Computed values

Formula  Space group  System  Functional  Remark  Energy of formation [eV/atom]
BaSr2Au3O6  C2/m  -  r²SCAN  -  -1.5
W2N3  P63/mmc  sheet, 1 layer  PET-MAD-S 1.6 (machine-learned potential)  doubtful: it includes the strain energy of another functional's geometry  -0.2
PoSbBr  P3m1, No. 156  -  r²SCAN+D3(BJ)  -  -0.4
Rh5SiGe2  Pmc21  -  MACE-MPA-0 (machine-learned potential)  -  -0.6
NaBaBO3  C2/m, No. 12  -  SevenNet-l3i5 (machine-learned potential)  -  -2.5
U4ReOsAl6  P-3m1, No. 164  -  r²SCAN  doubtful  -0.4
MgSnSi2O6  C2/c, No. 15  -  PBEsol  -  -2.5
La4BiAs2Te  P-1  -  PET-OMat-S (machine-learned potential)  -  -1.4
beta-AgAlO2  -  -  r²SCAN  -  -2.1
CrOCl  Pmmn, No. 59  freestanding sheet, layer number N = 1  rev-vdW-DF2  -  -1.7
BaSr2Si3O9  R3m, No. 160  -  r²SCAN  -  -3.1
MgZrAg  P4/nmm, No. 129  -  r²SCAN+SOC  doubtful: it includes the strain energy of another functional's geometry  -0.1
InAl2As3  Cmc21, No. 36  -  r²SCAN+SOC  doubtful: it includes the strain energy of another functional's geometry  -0.5
CsS3  P-1, No. 2  -  rSCAN  doubtful: it includes the strain energy of another functional's geometry  -0.7
LaPdAuSn2  P4/nmm  -  r²SCAN+SOC  doubtful: it includes the strain energy of another functional's geometry  -0.8
V3Ag2  I4/mmm, No. 139  -  PBEsol  -  0.1
V3Ru3Ga2  R3m  -  PBEsol  -  -0.4
W4Mo2C3  Cm  -  PBEsol  -  -0.1
Hf5Pd3  P4/mmm, No. 123  -  r²SCAN  -  -0.5
NbCoSi  Pnma  -  r²SCAN  -  -0.7
Cs2RbFeF6  Fm-3m, No. 225  -  r²SCAN+rVV10  -  -3.0
Y3AlSe2  Immm, No. 71  -  BLYP  doubtful: it includes the strain energy of another functional's geometry  -1.4
Ti8C4NO3  R-3m, No. 166  -  r²SCAN  -  -1.9
Hg2GeSiP4  I-4, No. 82  -  LDA  -  -0.1